Ca₂CdSb₂ (Pnma, No. 62), Sb-121 Mossbauer data | r2SCAN+rVV10 | average isomer shift relative to InSb 1.03 mm/s
CsF₁₂Hg₃K₄ (Im3̄, No. 204) | r2SCAN meta-GGA | nearest-neighbour Hg–F distance 2.14 Å | nearest-neighbour K–F distance 2.58 Å | nearest-neighbour Cs–F distance 3.38 Å
BiPtS (P2₁3, No. 198) | HSE06 hybrid DFT | calculated band gap Eg 0.0 eV
Si₃Ti₁₃ (Pmm2, No. 25) | r2SCAN meta-GGA | resistivity–mean free path product along the worst axis 42.1 ×10⁻¹⁶ Ω m² | transport spin polarisation -19 %